HSE06 predicts that monoclinic Ca8As2S5 [#12] has a calculated least direct gap of 0.93 eV and a calculated band gap with spin-orbit coupling of 0.86 eV.
r²SCAN gives a (210) slab of B20 RuGe a surface energy of 1.8 J/m².
r²SCAN predicts that the (110) surface of Li4SrO [P4/nmm] (remark: on (110), N next to Sr, H to O and Sr) has a barrier to splitting adsorbed NH3 in r2SCAN of 0.59 eV and a transition-state energy for splitting NH3 in r2SCAN of -0.04 eV.
r2SCAN+U gives triclinic VWO5 [#2] a bulk modulus of 134 GPa.
r2SCAN+rVV10 gives tetragonal TiTaV2O9I [#85] a shear modulus of 24 GPa and a Young's modulus of 61 GPa.
r2SCAN+rVV10 predicts that CsGaSe2-mC16 has a density of 4.50 g/cm³, an energy above competing phases of 24 meV/atom and a cohesive energy of 3.46 eV/atom.
r²SCAN predicts that PtGe3O8 [P-421m] has a magnetic moment of 0.0 μB per atom.
HSE06 predicts that tetragonal Sr19O18(O2) [#126] has a calculated band gap of 4.7 eV.
r²SCAN gives GeSi7C8 [F-43m] a density of 3.60 g/cm³, an energy above competing phases of 52 meV/atom and a cohesive energy of 6.30 eV/atom.
r²SCAN predicts that monoclinic Tc6CoIr3 [#11] has a formation energy of -0.2 eV per atom.
PBEsol predicts that a (021) slab of orthorhombic ZrGeSi [#63] has a work function of 4.7 eV.
HSE06 gives cubic As4O6 [#217] a calculated least direct gap of 4.35 eV. As measured, As4O6 (monoclinic, P21/c) has a band gap of 4.0 eV.